- Ga₄Y (Imma, no. 74), (1 0 0) surface, 8.8 Å thick film: DFT (r2SCAN) vacuum work function 4.0 eV
- niobium(IV) selenide (P6₃/mmc, no. 194): WC density of electronic states g(E) within roughly 0.4 eV on either side of the Fermi level 0.630 states/eV per atom
- Sc6Zn2Cd3Si (Amm2): DFT (r2SCAN) formation energy -0.4 eV atom⁻¹
- spinel cadmium indium oxide: hybrid DFT (HSE06) calculated largest energy gap near the Fermi level 2.547 eV, calculated E_gap (HOMO-LUMO) 2.547 eV
- Ru4Pd2Ni2Si5Ge3 (Cm): hybrid DFT (HSE06) calculated Eg 0.0 eV
- Mo4Te5S3 (Cm): rev-vdW-DF2 (remark: doubtful) electron effective mass 0.66 m0
- BIr₆Sc₂ (Fm-3m, no. 225), scandium-site niobium, 1 out of 8: DFT (r2SCAN) density of electronic states g(E) within roughly 0.4 eV on either side of the Fermi level 0.381 states/eV per atom
- Ir₃V (P6₃/mmc, no. 194), (0001) surface, 8.6 Å thick film: vdW-DF-cx vacuum work function 5.6 eV
- FeNi₅P (P4/mmm, no. 123), iron-site ruthenium, 1 out of 4: PBEsol+DMFT largest long-lived d-shell local moment in the paramagnetic state 2.753 μ_B, maximum instantaneous local moment of a d shell 2.902 μ_B
- Sr3SiO5 (I4/mcm), La substituting for Sr (10-fold site), 1 in 12: MACE-MPA-0 (machine-learned potential) ΔE_sub -0.1 eV
- AgInSe₃Zn (Cm, no. 8), (0 1 0) surface, 4.1 Å thick film: hybrid DFT (HSE06) calculated Eg (direct) 2.466 eV
- PrSn₃, (111)-oriented film, t ≈ 8 Å, outermost Sn atoms replaced with In: DFT-PBEsol vacuum work function 3.8 eV
- Co3Pt4Cu (P4/mmm), (110) surface, 3.8 Å film: optB88-vdW density of electronic states g(E) within roughly 0.2 eV on either side of the Fermi level 1.438 states/eV per atom, spin polarization ratio near the Fermi energy -69.81 %, max. atomic spin moment ms 2.073 μ_B
- Hf₂InMn (P4/mmm, no. 123), (1 1 0) surface, 4.4 Å thick film: DFT (LDA) (remark: doubtful: it includes the strain energy of another functional's geometry) surface energy per unit area 2.0 J m-2
- half-Heusler GePtTi, germanium-site tellurium, 12.5% Te-doped: DFT (r2SCAN) cell parameter a 5.997 Å, mean distance between the dopant and its 4 nearest neighbours 2.673 Å, change in cell volume per atom 2.409 %
- La8Zn (I4/mmm), (110) surface, 15.1 Å film: DFT (r2SCAN) avg. NN distance rNN 3.234 Å, film thickness (nucleus to nucleus) 12.29 Å, shortest interatomic distance 3.075 Å